According to TASK, a Zn vacancy with added 2 H near the interface of amorphous Al2O3 on ZnO(11-20) (at a depth of 2.3 Å in the ZnO from interface 1) (remark: one site in one model; shallow levels aren't counted) has a stable charge state for EF from EV to EC in ZnO of 0.00 e.